DFT results

Task: estimate the ωB97M-V//ωB97X-D3(BJ) result for the gas-phase ion-pair formation e⁻ + SeMe(OSiMe3) → SeMe⁻ + OSiMe3⁺ (rearranged) + e⁻ (remark: not checked against measurements).
Answer: thermodynamic threshold (T = 0 K) 7.05 eV

Q: What does r2SCAN+rVV10 with HSE06 band edges give for N at the As position in ordered AlSb0.75As0.25 (space group P-43m) (ordered alloy, under the most favorable growth conditions for the defect, Δμ_N = -2.87 eV and Δμ_As = -0.74 eV relative to the elemental phases) (remark: the defect may not keep this charge in a larger cell; not checked against measurements)?
A: The E_form at the VBM (q = +2) is 3.90 eV, the E_form at the VBM (q = +1) is 3.31 eV, the E_form at the VBM (q = -1) is 4.40 eV and the E_form at the VBM (q = -2) is 6.24 eV.

Q: What does PBEsol + non-self-consistent spin-orbit coupling on rescaled r2SCAN geometries give for a suspended (110)-oriented film, 2.92 nm in thickness, of PtAl2 (space group Fm-3m) (14-atomic-layer film with current flowing along [001] at 300 K) (remark: not checked against measurements)?
A: The width-normalised ballistic conductance for a chemical potential shift of -0.2 eV is 22.4 G₀/nm, the width-normalised ballistic conductance for a chemical potential shift of -0.1 eV is 21.9 G₀/nm, the width-normalised ballistic conductance for a chemical potential shift of +0.1 eV is 20.6 G₀/nm and the width-normalised ballistic conductance for a chemical potential shift of +0.2 eV is 20.7 G₀/nm.

Q: What does transition-state theory on r2SCAN+rVV10 give for the reaction Hf-O + CH3OH → Hf-OCH3 + H-O of one molecule with one Hf-O bond in a-HfSiO4 (for one 2.19 Å Hf–O linkage taken as typical, its attacked Hf having 7 bonds to O and its outgoing O having 1 to Si and 2 to Hf, at 87° and 136° to the linkage) (remark: not checked against measurements; a learned potential made the glass; other bonds change too; may be several orders of magnitude too high; the search is unsure in glasses with a metal; the attacked bond doesn't fully break; no tunnelling or back reaction)?
A: The log10 of the reaction rate per bond in s⁻¹ at 25 °C, in equilibrium with the gas at 1 bar is -36.0.

Q: What does r2SCAN meta-GGA give for Ni-for-Si substitution at the (113) twin interface in TiSi2 with the C54 structure (area per solute 0.72 nm², axis convention a < b < c) (remark: not checked against measurements; the fracture surfaces are metastable; may depend strongly on the coverage)?
A: The Rice-Wang strengthening energy per solute atom (positive = strengthening, negative = embrittling), solute in its most stable site on either fracture surface is 0.45 eV, the change in work of separation per area, solute in the most favourable surface site on either side of the fracture is 0.10 J/m^2 and the surface segregation energy from a substitutional site in bulk TiSi2, solute at its most stable site on either fracture surface (negative if bound) is -1.83 eV.

Task: estimate the HSE06 hybrid DFT result for Cr on Bi's site in rhombohedral Bi2Se3 (space group R-3m) (remark: this method missed its lab check).
Answer: stable dopant charge state q (the only one) 0.00 e

Q: What does RPBE on r2SCAN geometries give for Y-for-Ti substitution in amorphous Ti38B25N37 (site average) (remark: not checked against measurements; a learned potential made the glass; sites were chosen for an easy hop of the host's atom)?
A: The energy barrier for hopping into an adjacent Ti vacancy is 0.31 eV.

Q: What does HSE06 hybrid DFT give for an As vacancy with added H near the interface of pseudomorphic In0.5Ga0.5As on InP(001) (0.8 Å into the In0.5Ga0.5As from interface 1) (remark: one site in one model; this method missed its lab check)?
A: The Fermi contact coupling of 115In at the atom carrying the most spin, charge state -1 is 3956.7 MHz.

Q: What does optB88-vdW//rev-vdW-DF2 give for the reaction 5 ZrSi2(s) + Zr(N(CH3)2)4(g) → 2 ZrSi(s) + 8 SiC(s) + 4 ZrN(s) + 12 H2(g) (remark: this method missed its lab check, putting depositions too far uphill)?
A: The ΔE_elec of reaction is -8.98 eV, the ΔG_rxn (200 °C, each gas at 1 bar) is -16.73 eV, the ΔG_rxn (300 °C, each gas at 1 bar) is -17.80 eV and the ΔG_rxn (400 °C, each gas at 1 bar) is -18.90 eV.

Task: estimate the r2SCAN with semicore states result for an O atom (bonded to 2 In and 2 Ga at 1.89 to 2.32 Å) in In-Ga-O in the amorphous phase (In:Ga at. ratio 1:2) (melt-quench model no. 6, without defects) (remark: such values missed their lab check; a learned potential made the glass).
Answer: ¹⁷O quadrupole coupling constant (C_Q) -2.96 MHz

Q: What does r2SCAN+rVV10 on rescaled rev-vdW-DF2 geometries give for subsurface interstitial N under the Sc-terminated ScSi(010) surface (axes c < a < b, 1.7 N atoms/nm², most stable site 2.15 to 4.3 Å deep) (remark: the same calculation in rev-vdW-DF2 missed its lab check on pure metals; run without spin, though it may be magnetic)?
A: The E_abs = E(host + N) − E(host) − [E(NH3, gas) − 3/2 E(H2, gas)] is -0.14 eV.

Task: estimate the PBEsol on r2SCAN geometries result for Sn on N's site in MoN (space group Pnma) (remark: not checked against measurements; the perfect host can distort, which makes this less sure).
Answer: solution energy of Sn relative to bulk Sn and N2 9.22 eV

Q: What does r2SCAN-D4/SMD//B3LYP-D4 give for the SiF3-CH2F cluster (modelling a low-k film, as deposited or after a plasma) undergoing Si-C bond cleavage by OH⁻ in water (associative attack at 1 molar etchant, with 3 more water molecules included explicitly) (remark: this method missed its lab check)?
A: The Gibbs free energy of association of the separated reactants into the reactant complex at 25 °C is 25.3 kJ mol⁻¹, the Gibbs free energy change for forming the intermediate adduct from the separated reactants at 25 °C is -79.4 kJ mol⁻¹, the ΔG‡_TS2 vs. infinitely separated reactants, Si-O formation, Si-C scission and H transfer, 25 °C is 44.3 kJ mol⁻¹ and the Gibbs free energy change from the separated reactants to the product complex at 25 °C is -181.7 kJ mol⁻¹.

Q: What does transition-state theory with Eckart tunneling on ωB97M-V//ωB97X-D3(BJ) (ωB97X-V for some structures) give for the protolytic elimination of HCl from WCl6 + CH3SH to form W(CH3S)Cl5 in the gas phase (remark: this method missed its lab check on rates)?
A: The log₁₀ reaction probability per collision (100 °C, high-pressure limit) is -16.5, the log₁₀ reaction probability per collision (200 °C, high-pressure limit) is -14.0, the log₁₀ reaction probability per collision (300 °C, high-pressure limit) is -12.3 and the log₁₀ reaction probability per collision (400 °C, high-pressure limit) is -11.1.

Task: estimate the r2SCAN on HSE06 geometries result for a Hf–N defect pair (Hf(Al)–N(O)) in alpha-Al2O3 (charge +1, spin 1/2, about C1 symmetry, nucleus: Al with 5 O at 1.86 to 2.00 Å and 1 N at 1.91 Å, 1.91 Å from the atom with the most spin).
Answer: quadrupole coupling constant CQ(²⁷Al) -5.08 MHz and site spin magnetisation (Voronoi-cell integration) -0.001 electrons

Task: estimate the r2SCAN meta-GGA result for a Si vacancy near the interface of SiO2 on Si0.75Ge0.25(110) strained to Si (6.7 Å into the Si0.75Ge0.25 from interface 1, at a site bonded to 2 Ge + 2 Si) (remark: one site in one model; the same calculation in HSE06 missed its lab check).
Answer: defect transition level (0/-1) above EV of Si0.75Ge0.25 0.31 eV

Task: estimate the rev-vdW-DF2 result for the band of the O-C stretch of CH3 bonded to O (the lower in wavenumber of 2 such; one mode per cell) at the reacting site after the step Si-H* + Hf(OMe)4 → Si-Hf(OMe)3* + MeOH on H–Si(100)(2×1) with one Si–H bond per dimer atom (in-plane cell area of 1.2 nm²) (remark: the product may have lower forms).
Answer: harmonic frequency 1130 1/cm

Q: What does HSE06 on r2SCAN geometries give for InAs (space group F-43m) (compressed along the [110] axis, cell otherwise free to relax) (remark: not checked against measurements; a rough estimate, from a coarse k-mesh; in r2SCAN an instability sets in before the peak)?
A: The compressive σ_ideal (est. at r2SCAN ε_peak) is 18.9 GPa.

Q: What does PBE0-D3(BJ)/SMD//B3LYP-D4 give for the Si-N cleavage reaction in silicon nitride wet etching by aqueous OH⁻ (model cluster Si(OH)3-NHSiF3) (associative attack at 1 molar etchant, with 3 more water molecules included explicitly) (remark: this method missed its lab check; the change with temperature is unreliable; ωB97M-V's Si-N barriers are far below those from measured etch rates)?
A: The decadic logarithm of the Eyring–Polanyi rate per bond in s⁻¹ at 80 °C with etchant at 1 mol dm⁻³ is 2.8.

Q: What does r2SCAN meta-GGA give for an O atom (bonded to 2 In and 2 Zn; 3.13 Å from the defect) at interstitial H (charge +1; as a hydroxyl; nearest metals In at 2.6 Å, In at 2.7 Å, In at 2.7 Å, Zn at 2.9 Å and Ga at 2.9 Å) in amorphous In-Ga-Zn oxide (In:Ga:Zn = 5:1:6) (remark: such values missed their lab check; a learned potential made the glass; includes a lasting rearrangement of the glass; the sign means little, as η is near 1)?
A: The ¹⁷O quadrupole coupling constant (C_Q) is -2.43 MHz and the asymmetry parameter of the nuclear quadrupole interaction is 0.94.

Task: estimate the LAK on r2SCAN geometries result for an O atom (bonded to 3 In at 2.06 to 2.09 Å) in amorphous multicomponent oxide with In, Ga and Zn cations in a mole ratio of 10:1:1 (melt-quench model no. 5, without defects) (remark: such values missed their lab check; a learned potential made the glass).
Answer: ¹⁷O quadrupole coupling constant (C_Q) 4.41 MHz

Task: estimate the B3LYP-D4/C-PCM result for the first transition state for breaking the Si-Ge bond between SiH3 and GeH3 (SiGe cluster model) by OH⁻ in the presence of N(CH3)4⁺ in water (3 further explicit waters, etchant at 1 mol/L, its parts already together, associative path; at this point: Si-O forms).
Answer: Si–Ge distance to the leaving group 2.383 angstrom, unsigned wavenumber of the imaginary mode 106 1/cm, silicon–oxygen separation along the forming bond 2.419 angstrom and ∠(forming bond, bond to LG) 80 degrees

Task: estimate the HISS result for a Si vacancy near the interface of nitrided SiO2 on Si(110) (depth 8.4 Å in Si (interface 1), site coordinated by 4 Si) (remark: one site in one model; shallow levels aren't counted).
Answer: stable charge state q for EF = EV (Si) 2 e and stable defect charge at the n-type limit of the Si gap (EF = E_CBM) -2 e

Task: estimate the RPBE result for an As–As bonded As dangling bond with two further Ga back-bonds, close to the Al2O3-on-As-terminated GaAs(001) interface (1.6 Å into the GaAs from interface 2, the lower As-terminated (001) face of GaAs against Al2O3, total charge 0, reaction: As-H → H in one of that atom's back bonds) (remark: one path at one site in one model; the bonds that change differ from those named; the reactants have a lower arrangement; not checked against measurements).
Answer: energy of the initial state relative to the neutral passivated site alone 0.30 eV